Au6MnZn (P4/mmm, no. 123) was studied in r2SCAN meta-GGA, where its average volume per atom equals 16.8 Å³ per atom. Within r2SCAN meta-GGA, AlCr2N4Ti (P3m1, no. 156) is found to have an average volume per atom of 9.4 Å³ per atom. Within r2SCAN meta-GGA, BiNb4Se (P4mm, no. 99) is found to have an average volume per atom of 21.1 Å³ per atom. Within r2SCAN+U+rVV10, CoO4Sn (P2/m, no. 10) is found to have an average volume per atom of 10.5 Å³ per atom. CuKS (Pnma, no. 62) was studied in r2SCAN+rVV10, where its average volume per atom equals 28.6 Å³ per atom. Within r2SCAN meta-GGA, Al3GeMgN5 (Pm, no. 6) is found to have an average volume per atom of 10.9 Å³ per atom. Within r2SCAN meta-GGA, Mg2O8Sn3 (P6_3mc, no. 186) is found to have an average volume per atom of 12.1 Å³ per atom. Within r2SCAN meta-GGA, LiMnOs3 (P-3m1, no. 164) is found to have an average volume per atom of 14.7 Å³ per atom.